{"compound": "(100) Th2S3-type titanium(III) oxide surface", "system": "15.8 Å film", "experiment": "Ti2O3 (R-3c): work function = 3.9 eV (single crystal, (10-12) face, UHV cleaved)", "method": "PBE", "work function Φ [eV]": 4.66}
{"compound": "manganese disulfide (MnS2)", "space_group": "Pa-3, #205", "experiment": "MnS2 (pyrite, Pa-3): ordered moment = 5 μB (for Mn)", "method": "RPBE", "density of states within about 0.4 eV of the Fermi energy [states/eV per atom]": 0.484, "electron spin polarization in an energy window around EF [%]": -93.34, "maximum atom-resolved spin moment [Bohr magnetons]": 1.129}
{"compound": "(110) MnTi2Ca2O8 surface", "space_group": "C2/m, #12", "system": "10.4 Å film", "method": "PBEsol", "ionization potential (IP) [eV]": 5.38}
{"compound": "TaSSe", "space_group": "P63mc", "system": "sheet, 1 layer", "method": "PBE+D3(BJ)", "formation enthalpy [eV/atom]": -0.89}
{"compound": "NiPdCoMn", "space_group": "Pmm2, #25", "method": "MACE-MPA-0 (machine-learned potential)", "formation enthalpy [eV/atom]": -0.01}
{"compound": "ordered Hf0.5Ti0.5SSe", "space_group": "Cm, #8", "system": "2D slab, 2 layers", "method": "PBE+D3(BJ)", "calculated band gap Eg [eV]": 0.00}
{"compound": "Cd3Na2Se2S2", "space_group": "Cmm2, #35", "method": "PBEsol", "harmonic average of the effective mass of holes over crystal directions [m_0]": 0.360, "alloy formation enthalpy from the P-43m parent compounds Na2Cd3S4 and Na2Cd3Se4 [meV/atom]": 0.095}
{"compound": "Cu2NiSn", "space_group": "Cmcm", "system": "(001) surface, 4.3 Å film", "method": "r²SCAN", "work function Φ [eV]": 4.50}